Computed values

HISS predicts that LuNbN2 (lutetium niobium nitride) [P63/mmc] has a softest optical mode frequency at q = 0 (negative if unstable) of 90.98 1/cm.
HSE06 predicts that Li2TiO3 (lithium titanium oxide) [Cmmm] has a calculated band gap of 3.68 eV.